[rev-vdW-DF2] (101) surface of α-cristobalite SiO2 with 4.9 Q³ silanols/nm², band of the bend of OH bonded to Ga and Si (one mode per cell) at the reacting site after the step O-SiMe3* + GaMe3 → O-GaMe2* + SiMe4 (earlier: SiMe3(NMe2) binds at O-H and loses NMe2 as HNMe2), simulation cell of 1.6 nm² (remark: not checked against measurements; the product may have lower forms): surface-normal component of the infrared intensity per cell = 56 km/mol
[harmonic transition-state theory on optB88-vdW//rev-vdW-DF2] decomposition of surface-bound CH3C(CH2)(CH3)NH2 to surface-bound CH3C(CH2)2NH2 and hydrogen adatom on Pt(111) (remark: the same calculation in rev-vdW-DF2 missed its lab check on barriers): log10 kf(200 °C) in s⁻¹ = 5.0, log10 kf(300 °C) in s⁻¹ = 6.3, log10 kf(400 °C) in s⁻¹ = 7.2, log₁₀(k_−1/s⁻¹), reverse step, per site with θ = 1 for each reacting adsorbate, T = 300 °C = 4.2